Calculated properties

We ran r2SCAN+rVV10//rev-vdW-DF2 on CH₂CHC adsorbed on the Ru(101̄5) surface (remark: the same calculation in rev-vdW-DF2 missed its lab check) and found that its formation energy (against CH4(g) and H2(g)) is 1.86 eV.
We ran DD-PBE0 on O at an interstitial site in low-density amorphous InGaZnO₄, ρ = 4.75 g cm⁻³ (at a site where it rests at charge 0 as a peroxide ion, with O bonded to Zn at 2.01 Å, In at 2.25 Å, and O bonded to Ga at 1.90 Å, In at 2.27 Å, Fermi level at the conduction band minimum, against ½O2) (remark: a learned potential made the glass; not checked against measurements, and a related check on crystals missed; one site in one model) and found that its formation energy (charge 0) is 0.67 eV and its formation energy (charge -2) is -2.50 eV.
When CH₃CH₂CH₂ adsorbed on the Mo(110) surface is calculated with r2SCAN+rVV10//rev-vdW-DF2 (remark: the same calculation in rev-vdW-DF2 missed its lab check), the formation energy (against CH4(g) and H2(g)) is 0.94 eV.